A cadmium dopant on a vanadium site in tetragonal scheelite BiVO4 (1 in 4) was studied in AM05 (remark: doubtful: it includes the strain energy of another functional's geometry), where its energy of substitution equals 8.82 eV. Fe2Ni3Cu in P4/mmm, no. 123 was studied in DFT-r2SCAN, where its heat of formation equals -0.05 eV atom⁻¹. Within DFT-r2SCAN, K2AuAsS4 in P21/m, no. 11 is found to have a unit cell dimension a of 6.607 angstrom, a b-axis lattice constant of 6.933 angstrom and a c-axis length of 9.564 angstrom. Within DFT-r2SCAN, V3PtRh4 in Amm2, no. 38 is found to have a density of electronic states g(E) within roughly 0.4 eV on either side of the Fermi level of 0.983 states/eV per atom and a formation energy referenced to the Amm2 phases of V3Rh5 and V3Pt5 of 0.835 meV/atom.